Computed values

Calculations on the (110) surface of InGeI3 (Cmcm) (12.4 Å film) with r2SCAN meta-GGA (remark: doubtful: the cells may differ in a second way, such as a distortion that only some of them made, so their differences needn't come from the stated change) yield a surface energy per unit area of 0.12 J/m^2.
Calculations on a (001) slab of BaTeS3 (Pnma, #62) (11.0-Å-thick slab) with r2SCAN meta-GGA yield a surface energy per unit area of 0.29 J/m^2.
With r2SCAN meta-GGA, we obtain for a (100) slab of Ta4WC5 (tantalum tungsten carbide) (C2/m, #12) (9.0-Å-thick slab) a surface energy per unit area of 3.21 J/m^2.
Calculations on a (100) slab of LaSeCl (Pnma, #62) (7.5-Å-thick slab) with HSE06 hybrid DFT yield a surface energy per unit area of 0.65 J/m^2.
Calculations on a (10-10) slab of Ga3Al2SbN3As3 (P31m, #157) (10.3-Å-thick slab) with r2SCAN meta-GGA yield a surface energy per unit area of -0.14 J/m^2.
With DFT (PBEsol), we obtain for a (10-11) slab of intermetallic Mg2In3 (R-3m, #166) (11.5-Å-thick slab) a surface energy per unit area of 0.66 J/m^2.
With DFT (PBEsol), we obtain for a (10-10) slab of intermetallic Zr3Ir2AuAl3 (P-62m, #189) (18.9-Å-thick slab) a surface energy per unit area of 2.27 J/m^2.
Calculations on a (101) slab of BaRhB (barium rhodium boride) (P4/nmm, #129) (10.8-Å-thick slab) with r²SCAN+SOC (remark: doubtful: it includes the strain energy of another functional's geometry) yield a surface energy per unit area of 0.91 J/m^2.
Calculations on a (11-20) slab of intermetallic Ti6Ta2Mo (P-3, #147) (3.9-Å-thick slab) with r2SCAN meta-GGA yield a surface energy per unit area of 2.14 J/m^2.
With HSE06 hybrid DFT, we obtain for the (100) surface of IrAl3 (P42/mnm) (9.8 Å film) (remark: doubtful: it includes the strain energy of another functional's geometry) a surface energy per unit area of 2.06 J/m^2.
With DFT (PBEsol), we obtain for a (111) slab of intermetallic CoPt3 (Pm-3m, #221) (11.1-Å-thick slab) a surface energy per unit area of 1.94 J/m^2.
Calculations on a (101) slab of scheelite-type YVO4 (4.6-Å-thick slab) with r2SCAN meta-GGA yield a surface energy per unit area of 0.80 J/m^2.
With DFT-LDA, we obtain for a (11-20) slab of SrCuAs (strontium copper arsenide) (P-6m2, #187) (4.2-Å-thick slab) (remark: doubtful: it includes the strain energy of another functional's geometry) a surface energy per unit area of 0.99 J/m^2.
With r²SCAN+SOC, we obtain for a (110) slab of intermetallic YAu4 (C2/m, #12) (10.6-Å-thick slab) (remark: doubtful: it includes the strain energy of another functional's geometry) a surface energy per unit area of 1.30 J/m^2.
With r²SCAN+SOC, we obtain for a (010) slab of Mg2GaGe (magnesium gallium germanide) (P2_1/m, #11) (6.0-Å-thick slab) (remark: doubtful: it includes the strain energy of another functional's geometry) a surface energy per unit area of 0.81 J/m^2.
With PET-OMAD-S (machine-learned potential), we obtain for a (100) slab of SrIr2Ge2 (strontium iridium germanide) (I4/mmm, #139) (4.2-Å-thick slab) a surface energy per unit area of 1.42 J/m^2.
Calculations on a (10-10) slab of LaScNiP2 (lanthanum scandium nickel phosphide) (P6_3mc, #186) (10.4-Å-thick slab) with DFT (PBEsol) yield a surface energy per unit area of 1.91 J/m^2.
Calculations on a (001) slab of intermetallic Ca8Y (I4/mmm, #139) (10.9-Å-thick slab) with DFT (PBEsol) yield a surface energy per unit area of 0.55 J/m^2.
Calculations on a (10-10) slab of intermetallic MgCu3Zn2 (P6_3/mmc, #194) (10.8-Å-thick slab) with WC (remark: doubtful: it includes the strain energy of another functional's geometry) yield a surface energy per unit area of 2.01 J/m^2.
With MACE-MPA-0 (machine-learned potential), we obtain for a (110) slab of Ti4AlSb (titanium aluminum antimonide) (C2/m, #12) (3.4-Å-thick slab) a surface energy per unit area of 1.74 J/m^2.
Calculations on a (10-10) slab of AlGeO3 (P-31m, #162) (16.8-Å-thick slab) with MACE-MPA-0 (machine-learned potential) yield a surface energy per unit area of 1.01 J/m^2.
Calculations on a (100) slab of VAlO3 (vanadium aluminum oxide) (P2_1/m, #11) (9.8-Å-thick slab) with PET-OMat-S+D3(BJ) (machine-learned potential) (remark: not the ground state) yield a surface energy per unit area of 1.78 J/m^2.
With rMS-RPBEl, we obtain for a (010) slab of Hg3S2Se (Cc, #9) (6.3-Å-thick slab) (remark: doubtful: it includes the strain energy of another functional's geometry) a surface energy per unit area of 0.07 J/m^2.
With HSE06 hybrid DFT, we obtain for a (11-20) slab of K2Pb2AsSb (P3m1, #156) (8.8-Å-thick slab) a surface energy per unit area of 0.35 J/m^2.